Calculated properties

| Formula | Space group | Case | Functional | Result |
|---|---|---|---|---|
| ordered RuIn0.2Al0.8 | P4/mmm | - | MACE-MPA-0 (machine-learned potential) | stiffness matrix element C44 109.8 GPa; Poisson's ratio from the Hill-averaged bulk and shear moduli 0.258; vL (polycrystal) 6.152 km s⁻¹; aggregate shear-wave velocity VS 3.514 km s⁻¹; Debye temperature derived from elastic moduli 479.4 K |
| In2Pb7 | P-31m | - | SevenNet-0 (machine-learned potential) | stiffness matrix element C44 3.04 GPa; Poisson's ratio from the Hill-averaged bulk and shear moduli 0.451; vL (polycrystal) 2.003 km s⁻¹; aggregate shear-wave velocity VS 0.600 km s⁻¹; Debye temperature derived from elastic moduli 64.70 K |
| CeV2 | P6/mmm | at the lattice parameters of LuV2 | SevenNet-l3i5 (machine-learned potential) | stiffness matrix element C44 18.24 GPa; Poisson's ratio from the Hill-averaged bulk and shear moduli 0.338; vL (polycrystal) 3.244 km s⁻¹; aggregate shear-wave velocity VS 1.604 km s⁻¹; Debye temperature derived from elastic moduli 202.9 K |
| AgCN | R3m | - | rev-vdW-DF2 | stiffness matrix element C44 -0.56 GPa |
| ScAgCr2O8 | I-4m2 | - | MACE-MPA-0 (machine-learned potential) | stiffness matrix element C44 6.61 GPa; Poisson's ratio from the Hill-averaged bulk and shear moduli 0.415; vL (polycrystal) 5.166 km s⁻¹; aggregate shear-wave velocity VS 1.965 km s⁻¹; Debye temperature derived from elastic moduli 281.9 K |
| MoNi3Cu4 | P-4m2 | - | PET-OMat-S (machine-learned potential) | stiffness matrix element C44 88.54 GPa; Poisson's ratio from the Hill-averaged bulk and shear moduli 0.364; vL (polycrystal) 5.180 km s⁻¹; aggregate shear-wave velocity VS 2.397 km s⁻¹; Debye temperature derived from elastic moduli 351.9 K |
| CaB2Te4 | I4/m | - | PET-OMAD-S (machine-learned potential) | stiffness matrix element C44 3.14 GPa; Poisson's ratio from the Hill-averaged bulk and shear moduli 0.321 |
| HfNbGaC | P-6m2 | - | PET-OMat-S (machine-learned potential) | stiffness matrix element C44 114.4 GPa; Poisson's ratio from the Hill-averaged bulk and shear moduli 0.229; vL (polycrystal) 5.507 km s⁻¹; aggregate shear-wave velocity VS 3.264 km s⁻¹; Debye temperature derived from elastic moduli 431.5 K |
| Li2MoTe4 | I-42m | - | rev-vdW-DF2 | stiffness matrix element C44 4.58 GPa; Poisson's ratio from the Hill-averaged bulk and shear moduli 0.311 |
| CdHgZn4Se6 | P3m1 | - | MACE-MPA-0+D3(BJ) (machine-learned potential) | stiffness matrix element C44 13.86 GPa; Poisson's ratio from the Hill-averaged bulk and shear moduli 0.359; vL (polycrystal) 3.765 km s⁻¹; aggregate shear-wave velocity VS 1.764 km s⁻¹; Debye temperature derived from elastic moduli 202.6 K |
| ScMn3Pt12 | P4/mmm | - | MACE-MPA-0 (machine-learned potential) | stiffness matrix element C44 110.4 GPa; Poisson's ratio from the Hill-averaged bulk and shear moduli 0.327; vL (polycrystal) 4.453 km s⁻¹; aggregate shear-wave velocity VS 2.260 km s⁻¹; Debye temperature derived from elastic moduli 302.8 K |
| SrCoCuGe2 | I-4m2 | - | MACE-MPA-0 (machine-learned potential) | stiffness matrix element C44 43.39 GPa; Poisson's ratio from the Hill-averaged bulk and shear moduli 0.271; vL (polycrystal) 4.146 km s⁻¹; aggregate shear-wave velocity VS 2.323 km s⁻¹; Debye temperature derived from elastic moduli 291.2 K |